DFT results

| Crystal | Space group | System | Theory | Remark | Result |
|---|---|---|---|---|---|
| indium phosphide | F-43m, #216 | interstitial H at the P core of the 60° perfect dislocation, Burgers vector 1/2⟨110⟩, line along ⟨110⟩, glide plane (111), core structure: glide set, with a 5/7 ring and a single period, one defect per 16.7 Å of line | HSE06 on r²SCAN geometries | the same calculation in r2SCAN missed its lab check in Si; includes the potential of a charged line, which depends on the cell | segregation energy to the dislocation with EF at VBM + 0.81 eV, sign chosen so that positive means attraction 1.51 eV; segregation energy to the dislocation with EF at VBM + 1.2 eV, sign chosen so that positive means attraction 1.51 eV |
| CH3N(CH)CH2* → CH3NCH2* + CH* on Al-terminated NiAl(100) | - | - | r²SCAN+rVV10//rev-vdW-DF2 | not checked against measurements | ΔE_rxn (species adsorbed separately) -0.61 eV |
| Mo at the coincidence interface of Rh(111) with TiN(001) | - | one solute atom per 1.00 nm², matched at 16:11 surface cells, rotated by 4.3°, TiN strained by 2.4% and -0.8% | RPBE | not checked against measurements; an idealized interface, with no sites tried inside the TiN | segregation energy at the preferred site with respect to the substitutional position in bulk Rh (negative = exothermic) -0.11 eV |
| bare hexagonal La2O3(0001) | - | ordered monolayer of the alcohol C8H18O (R-OH → RO* + H*, R = octyl, H* on a surface anion), 3.74 molecules per nm², 2 per cell | optB88-vdW on rev-vdW-DF2 geometries | not checked against measurements; includes a rearrangement of the surface | ΔE_rxn per molecule (vs uncoated surface + gas, negative if favourable) -2.09 eV |
| an O vacancy with added H near the interface of amorphous ZrO2 on amorphous SiO2 | - | 1.2 Å into the amorphous ZrO2 from interface 1 | r²SCAN | one site in one model; the defect moves or rebonds away from this site; a lower structure may be missing; the passivant doesn't stay bonded at the defect; includes a wider rearrangement of the stack; an unsure charge correction; its depth differs with its charge; not checked against measurements | Eb(H) referenced to H interstitial 4.6 Å inside a-ZrO2, bound > 0, EF = EV of a-ZrO2 -0.02 eV; EB, positive when bound, relative to interstitial H 4.6 Å deep in amorphous ZrO2, EF at the centre of the amorphous ZrO2 gap -0.02 eV |
| oxygen vacancy near the Al2O3/Ge(001) interface | - | 0.6 Å on the Al2O3 side of interface 2, the lower Ge(001)/Al2O3 interface, site bonded to 1 Al, 2 Ge | r²SCAN | one site in one model; one charge is only metastable; includes a wider rearrangement of the stack; not converged with the cell's size; the same calculation in HSE06 missed its lab check | Fermi energy relative to the Ge VBM at which charge states 0 and -2 are equally stable 0.61 eV |
| scandium interstitial in hydrogenated silicon nitride glass (SiN:H), 20 at.% hydrogen | - | charge state +2, EF at midgap, averaged over the lowest-energy site of each cell | HSE06 on r²SCAN geometries | not checked against measurements; the glass is a bond-switching model; the guest binds to a flaw of the glass in some cells | E_sol vs. isolated Sc atom -3.89 eV |
| interstitial H at the interfaces of Si3N4 on both polar surfaces of Al0.25Ga0.75N | - | 5.7 Å into the amorphous Si3N4 from interface 2, the N face, (000-1), of Al0.25Ga0.75N against Si3N4, bonded to 1 N at charge +1, bonded to 1 Si at charge -1, Fermi level at the VBM of Al0.25Ga0.75N, against H2 molecules | r²SCAN | one site in one model; not checked against measurements | formation energy of the defect with charge q = +1 -1.69 eV |
| monoclinic hafnia | P2_1/c, #14 | defect pair of a missing O atom and a N atom occupying an O lattice site, 3-fold Hf-coordinated O site (mean distance 2.08 Å) and 3-fold Hf-coordinated O site (mean distance 2.08 Å), total magnetic moment 1 μB for q = +2 and 0 μB for q = +1, metastable configuration for q = +1 | HISS | one charge is never the lowest (negative U); such values missed their lab check | emission linewidth at 0 K for electron capture by the +2 charge state 0.54 eV |
| the reaction AlH(Me-amd)* → AlH* + Me-amd* on Al/Ru-terminated RuAl(110) | - | Me-amd: N,N'-dimethylacetamidinate | optB88-vdW//rev-vdW-DF2 | this method puts whole depositions too far uphill | ΔE_rxn (species adsorbed separately) 0.72 eV |
| Ga vacancy with added 3 H near the interface of amorphous Al2O3 on amorphous InGaZnO4 | - | in the amorphous InGaZnO4, 2.2 Å away from interface 1 | HSE06 | one site in one model; includes a wider rearrangement of the stack; not checked against measurements | energy gained by binding 3 separate interstitial H atoms from 4.7 Å into a-InGaZnO4 (positive if bound), EF at the middle of the a-InGaZnO4 band gap -0.29 eV |
| 2H-tungsten diselenide | - | defect pair of a missing Se atom and a P atom occupying a Se lattice site, 2H polytype, at the measured lattice, charge -1, C1 symmetry, local vibrational mode: the 3rd highest of 3 | RPBE | may lie within the host's longitudinal optical band | ν_harm 310 1/cm |
| Ru(0001) with one fcc-bound H atom per top-layer Ru atom | - | C atom (in C12H33HfN4, which has no bond to the surface; bonded to 3 H and N; C-N 1.45 Å; one of 3 alike) of reacted Hf(NEtMe)4 (turned into C12H33HfN4 (with H from the slab, with no bond to the surface)), adsorbate coverage of 0.63 per nm² | r²SCAN ΔSCF on r²SCAN+rVV10 geometries | not checked against measurements; other products may be lower | initial-state part of the C 1s shift (relative to C bonded to 3 H and N in gaseous Hf(NEtMe)4, a mean over 4 such atoms, after adding the adsorbate-free surface's work function) 2.01 eV |
| α-cristobalite SiO2(101) with 4.9 single silanols per nm² | - | reaction O-SiHMe(OEt)* + O3 → O-SiH(OEt)(OOOMe)* (oxidant's insertion; following O-H* + SiHMe(OEt)2 → O-SiHMe(OEt)* + EtOH; the grafted Si is bonded to one O of the surface), 1.63 nm² cell | RPBE//r²SCAN+rVV10 | not checked against measurements | reactant adsorption energy (negative if bound) 0.22 eV; energy change on going from the separated reactants to the product -2.04 eV; reaction energy at the most stable site found, from separated reactants to product -1.99 eV |
| purple plague | Fm-3m, #225 | Ar in an interstitial position, Ar partial pressure 1 bar, compound phases not considered | PBEsol on rescaled r²SCAN geometries | not checked against measurements | log10 of the argon solubility (atoms per host atom) at 100 °C -85.0; log10 of the argon solubility (atoms per host atom) at 400 °C -50.2; log10 of the argon solubility (atoms per host atom) at 800 °C -34.1 |
| cubic gallium arsenide | - | Ir atom occupying a Ga lattice site, charge +1, spin 1/2, about C3v symmetry, nucleus: As with 4 Ga at 2.45 to 2.46 Å, 6.14 Å from the atom with the most spin, mean of 3 alike | HSE06 | sensitive to the k-mesh; the isotropic part lacks core polarization; in a test radical the isotropic part was over 25% off the all-electron value | ⁷⁵As A-tensor principal value closest to zero 36.8 MHz; ⁷⁵As hyperfine principal component A2 (ordered by magnitude) 37.7 MHz; ⁷⁵As principal hyperfine coupling constant of largest magnitude 53.4 MHz |
| gas-phase protolysis Co(Me-amd)2 + N2H4 → Co(Me-amd)(NH2NH) + HMe-amd | - | HMe-amd: N,N'-dimethylacetamidine, Me-amd: N,N'-dimethylacetamidinate | transition-state theory with Eckart tunneling on PBE0-D3(BJ)//ωB97X-D3(BJ) | the same calculation in ωB97M-V missed its lab check on rates; in ωB97M-V at 300 °C it's limited by the products' separation, so only an upper bound; a ground state's spin is unsure; overstated, as the saddle lies below the reactants | log₁₀[k∞(100 °C)/(cm³ molec⁻¹ s⁻¹)] -18.3; log₁₀[k∞(200 °C)/(cm³ molec⁻¹ s⁻¹)] -15.9; log₁₀[k∞(300 °C)/(cm³ molec⁻¹ s⁻¹)] -14.3; log₁₀[k∞(400 °C)/(cm³ molec⁻¹ s⁻¹)] -13.1 |
| wurtzite aluminum nitride | - | defect pair of a N self-interstitial and a B atom occupying an Al lattice site, charge +2, spin 1/2, about Cs symmetry, nucleus: N with 2 N at 1.40 to 1.41 Å and 1 B at 1.45 Å, part of the defect and with the most spin | r²SCAN on HSE06 geometries | in a test radical the isotropic part was over 25% off the all-electron value | isotropic hyperfine parameter A_iso of ¹⁴N 52.7 MHz; ¹⁴N anisotropic hyperfine constant b (A∥ = a + 2b) 34.9 MHz |
| interstitial O near the a-Al2O3/a-InGa3Zn2O8 interface | - | layer: amorphous Al2O3, distance from interface 1: 3.6 Å, bonded atoms: 1 Al + 1 O (charge +1), 4 Al (charge -2) | HSE06 | one site in one model; a metastable level; this method missed its lab check | ε(0/-1) − E_VBM, a-InGa3Zn2O8 2.26 eV; separation between the amorphous InGa3Zn2O8 conduction-band edge and the 0/-1 trap level, EC − Et 0.60 eV; ε(0/-1) − E_VBM, a-Al2O3 1.94 eV; separation between the amorphous Al2O3 conduction-band edge and the 0/-1 trap level, EC − Et 3.50 eV; ε(-1/-2) − E_VBM, a-InGa3Zn2O8 2.06 eV; separation between the amorphous InGa3Zn2O8 conduction-band edge and the -1/-2 trap level, EC − Et 0.80 eV |
| 4H-silicon carbide | P6_3mc, #186 | Rh in an interstitial position, 4H polytype, charge +2, spin 1/2, about Cs symmetry, nucleus: Si with 4 C at 1.87 to 1.89 Å, 3.74 Å from the atom with the most spin | DD-PBE0 on HSE06 geometries | the isotropic part lacks core polarization | isotropic hyperfine interaction with the ²⁹Si nucleus -20.1 MHz; ²⁹Si anisotropic HFCC A_aniso (A∥ = A_iso + 2A_aniso) -2.06 MHz |
| MgO | Fm-3m | Ti on Mg's site next to interstitial H, charge -1, spin 1, about C3v symmetry, nucleus: Mg with 1 H at 1.79 Å and 6 O at 2.12 to 2.24 Å, 2.84 Å from the atom with the most spin, mean of 3 alike | r²SCAN on HSE06 geometries | the isotropic part lacks core polarization | ²⁵Mg isotropic hyperfine coupling constant -0.44 MHz; ²⁵Mg axial hyperfine parameter b (A∥ = a + 2b) -0.32 MHz |
| indium zinc oxide (amorphous, 1 In per 3 Zn) | - | O atom (of a hydroxyl; neighbours Zn at 1.97 Å (which has 4 O), Zn at 2.00 Å (4 O), Zn at 2.05 Å (4 O); H at 1.017 Å; 1.02 Å from the defect) at two interstitial H from a split H2 (charge 0; as one H on metal and a hydroxyl; the metals nearest to either H are Zn at 1.6 Å, Zn at 2.3 Å, Zn at 2.4 Å, Zn at 2.4 Å and Zn at 2.6 Å) | r²SCAN ΔSCF | a learned potential made the glass | XPS chemical shift ΔEb of the O 1s level relative to its mean in the defect-free film 2.05 eV |
| cubic yttria | - | O self-interstitial, M_tot = 1 μ_B at q = -1, M_tot = 0 μ_B at q = -2 | DD-r²SCAN | one charge is never the lowest (negative U) | ΔQ (-1/-2) 3.20 amu^½ Å; largest atomic displacement between the -1 and -2 charge states 0.17 Å |
| MoP | P-6m2 | Cd migration by the vacancy mechanism, on P's site, paired with a vacancy of P | PBEsol on r²SCAN geometries | the same calculation in r2SCAN missed its lab check | Q at fixed vacancy concentration 1.76 eV |